When CFN (Pmmn) is calculated with HISS, the calculated band gap Eg is 7.9 eV. When Zn4Ru4MgLi3 (Cm) is calculated with r²SCAN+D3(BJ)-ATM+SOC, the calculated band gap Eg is 0.0 eV. When Ni2Fe5Mn (I4/mmm) is calculated with PBEsol+DMFT, the calculated band gap Eg is 0.0 eV. When WTa3Te8 (P-6m2) (at 8 GPa) is calculated with hybrid DFT (HSE06), the calculated band gap Eg is 0.0 eV. When Pb2GeO4 (lead orthogermanate) (Pnma) is calculated with SCAN, the calculated band gap Eg is 3.2 eV. When HfYGe (I4/mmm) is calculated with DFT (r2SCAN), the calculated band gap Eg is 0.0 eV. We ran DFT (PBEsol) on RuCo3 (P4/mmm) (on the lattice of FeCo3) and found that its calculated band gap Eg is 0.0 eV. When PbRb2I4 (C2/m) is calculated with M05-2X, the calculated band gap Eg is 5.7 eV.